Within harmonic transition-state theory on r²SCAN+rVV10//rev-vdW-DF2, adsorbed Al(C₂H₅)₃ splitting into adsorbed Al(C₂H₅)₂ and adsorbed C₂H₅ on the Al-terminated (110) facet of Al₃Ta, precovered with 2.9 N(CH₃)₂ nm⁻² (1.4 nm² cell) (remark: the same calculation in rev-vdW-DF2 missed its lab check on clean surfaces' barriers; it may split as it lands; the layer rearranges into a higher form than its reference, and a lower one may exist; may be too fast, as any rise to the separated fragments isn't counted) is found to have a log10 of the rate constant of the forward reaction in s⁻¹ at 200 °C of 9.9, a log10 of the rate constant of the forward reaction in s⁻¹ at 300 °C of 9.9 and a log10 of the rate constant of the forward reaction in s⁻¹ at 400 °C of 10.0.
intergranular diffusion of sulfur along the Σ5(310)[001] symmetrical tilt boundary of bcc molybdenum was studied in DFT (r2SCAN) (remark: this method missed its lab check), where its activation energy Q for diffusion parallel to [001], incl. any defect formation equals 1.34 eV, its activation energy Q for diffusion parallel to [1-30], incl. any defect formation equals 1.34 eV, its activation energy difference relative to bulk diffusion, along the easiest direction equals -1.55 eV and its ΔQ + E_seg for the direction of lowest activation energy, with ΔQ = Qgb − Q_bulk equals -3.80 eV.
A C atom (bonded to 3 H and N; 5.4 Å above the adsorbate-free surface's top heavy atom; one of 4 alike) of intact adsorbed HfCp(NMe2)3 on hydroxylated anatase TiO₂(001) at a terminal OH coverage of 4.7 nm⁻² (coverage 0.78 per nm²) was studied in PBEsol ΔSCF on r²SCAN+rVV10 geometries (remark: its lab check passed, but had no case like this; the real surface's full reconstruction is left out; at best metastable, as a reacted form is lower), where its C 1s binding energy (referenced to the vacuum level of the adsorbate-free surface, calibrated to one measured line) equals 291.18 eV.
Within PBEsol on r²SCAN+rVV10 geometries, rock-salt CaO with 4 Be for Ca in 16 formula units (one quasi-random cell, stress-free, space group P1, pseudocubic axes a ≤ b ≤ c) (remark: not checked against measurements) is found to have a site-averaged aa component of the Be Born effective charge tensor of 1.73 e, a bb component of the Born effective charge tensor averaged over Be sites of 1.73 e, an average c-axis Born charge of beryllium of 1.47 e, a site-averaged aa component of the Ca Born effective charge tensor of 2.31 e, a bb component of the Born effective charge tensor averaged over Ca sites of 2.33 e and an average c-axis Born charge of calcium of 2.32 e.